Calculated properties

* loss of a C atom from CNH* to the Ru(10-15) surface, leaving NH* + C*: RPBE//rev-vdW-DF2 (remark: not checked against measurements) reaction energy (each species adsorbed separately) 0.03 eV
* N<sub>2</sub> interstitial in melt-quenched amorphous InGaZnO<sub>4</sub> (quench rate: 3 K/ps), charge 0, as an N2 molecule, with N bonded to In at 2.54 Å, and N bonded to no metal: r²SCAN (remark: a learned potential made the glass) N-N bond length 1.095 Å, highest harmonic wavenumber of the defect's atoms, with the host held 2373 cm-1, mean Bader charge of that N -0.06 e
* CH<sub>3</sub>CH(CH<sub>2</sub>)CH<sub>3</sub> transfer from adsorbed Ta(CH<sub>3</sub>CH(CH<sub>2</sub>)CH<sub>3</sub>)Br<sub>4</sub> to the Al-terminated Al<sub>3</sub>Ta(110) surface to leave adsorbed TaBr<sub>4</sub>: harmonic transition-state theory on optB88-vdW//rev-vdW-DF2 (remark: the same calculation in rev-vdW-DF2 missed its lab check on barriers; the barrier may be too low, as DFT didn't follow the whole path) log10 of the forward rate constant in s⁻¹ (200 °C) 11.6, log10 of the forward rate constant in s⁻¹ (300 °C) 11.8, log10 of the forward rate constant in s⁻¹ (400 °C) 11.9, log10 of the backward rate constant in s⁻¹ (300 °C, per site at unit coverages) 0.4
* α-cristobalite SiO<sub>2</sub>(101) slab with single (Q3) silanols at a coverage of 4.9 nm⁻², C atom (in C10H18HfNO; bonded to 3 H and N; one of 2 alike) of the adsorbed product of the step O-Hf(C5H5)(NMe2)2* + iPrOH → O-Hf(C5H5)(NMe2)(OiPr)* + HNMe2 (earlier: HfCp(NMe2)3 binds at O-H and loses NMe2 as HNMe2), 0.61 nm⁻² coverage: HSE06 ΔSCF on r2SCAN+rVV10 geometries (remark: not checked against measurements; the product may have lower forms) core-level C 1s binding-energy shift (relative to C bonded to 3 H and N in gaseous HfCp(NMe2)3) 0.11 eV